First-principles data

an N vacancy near the interface of SiO2 on GaN(1-100) (0.5 Å into the GaN from interface 1, at a site bonded to 3 Ga + 1 Si) was studied in HISS (remark: one site in one model; one charge is only metastable; the same calculation in HSE06 missed its lab check), where its energy of the -1/-2 transition level relative to the valence-band edge of GaN equals 4.65 eV and its energy of the -2/-3 transition level relative to the valence-band edge of GaN equals 5.30 eV.
Within TASK, interstitial H near the interface of Al2SiO5 on GaN(0001) (5.1 Å into the GaN from interface 2, the N face, (000-1), of GaN against Al2SiO5, bonded to 1 N at charge +1, bonded to 3 Ga at charge -1) (remark: one site in one model; the same calculation in HSE06 missed its lab check) is found to have an energy of the +1/-1 transition level relative to the valence-band edge of GaN of 2.72 eV.
interstitial H in the near-interface region of the Si3N4/GaN(1-100) system (distance 0.0 Å into GaN from interface 2, bonding: 1 N at q = +1, 1 Si at q = -1) was studied in TASK (remark: one site in one model; one charge is only metastable; the defect moves or rebonds away from this site; the H stays a proton, with its electrons on the stack's own atoms; its depth differs with its charge; the same calculation in HSE06 missed its lab check), where its energy of the +1/0 transition level relative to the valence-band edge of GaN equals 3.87 eV.